a-TiO<sub>2</sub>–La<sub>2</sub>O<sub>3</sub> (71 mol% TiO<sub>2</sub>, 29 mol% La<sub>2</sub>O<sub>3</sub>) by r2SCAN (remark: a learned potential made the glass) => low-frequency dielectric constant 25.1
a-Si<sub>0.76</sub>B<sub>0.24</sub>O<sub>1.41</sub>N<sub>0.31</sub> by r2SCAN (remark: a learned potential made the glass) => low-frequency dielectric constant 4.15
a-ZnO–GeO<sub>2</sub>–WO<sub>3</sub>–SiO<sub>2</sub> (50 mol% ZnO, 25 mol% GeO<sub>2</sub>, 20 mol% WO<sub>3</sub>, 5 mol% SiO<sub>2</sub>) by r2SCAN (remark: a learned potential made the glass) => low-frequency dielectric constant 10.6
a-Se<sub>75</sub>Te<sub>20</sub>Ge<sub>5</sub> by r2SCAN (remark: a learned potential made the glass) => low-frequency dielectric constant 13.9
a-B<sub>30</sub>C<sub>35</sub>N<sub>20</sub>Si<sub>15</sub> (ρ = 2.586 g/cm³) by r2SCAN (remark: a learned potential made the glass) => low-frequency dielectric constant 10.9
a-HfO<sub>2</sub>–SrO–La<sub>2</sub>O<sub>3</sub>–BaO (53.3 mol% HfO<sub>2</sub>, 24.4 mol% SrO, 11.1 mol% La<sub>2</sub>O<sub>3</sub>, 11.1 mol% BaO) by r2SCAN (remark: a learned potential made the glass) => low-frequency dielectric constant 17.2
amorphous B39Zn30Si26P5 oxide by r2SCAN (remark: a learned potential made the glass) => low-frequency dielectric constant 5.93
a-Se<sub>54</sub>Ga<sub>26</sub>Ge<sub>20</sub> by r2SCAN (remark: a learned potential made the glass) => low-frequency dielectric constant 15.4
a-SiO<sub>2</sub>–Al<sub>2</sub>O<sub>3</sub>–Y<sub>2</sub>O<sub>3</sub>–ZrO<sub>2</sub> (65 mol% SiO<sub>2</sub>, 11.7 mol% Al<sub>2</sub>O<sub>3</sub>, 11 mol% Y<sub>2</sub>O<sub>3</sub>, 12.3 mol% ZrO<sub>2</sub>) by r2SCAN (remark: a learned potential made the glass) => low-frequency dielectric constant 8.46
a-Si<sub>0.69</sub>Y<sub>0.31</sub>O<sub>0.63</sub>N<sub>0.81</sub> by r2SCAN (remark: a learned potential made the glass) => low-frequency dielectric constant 12.0
a-S<sub>58</sub>Si<sub>26</sub>Ag<sub>16</sub> by r2SCAN (remark: a learned potential made the glass) => low-frequency dielectric constant 8.95
a-SiO<sub>2</sub>–B<sub>2</sub>O<sub>3</sub>–Na<sub>2</sub>O (58.2 mol% SiO<sub>2</sub>, 24.1 mol% B<sub>2</sub>O<sub>3</sub>, 17.7 mol% Na<sub>2</sub>O) by r2SCAN (remark: a learned potential made the glass) => low-frequency dielectric constant 5.17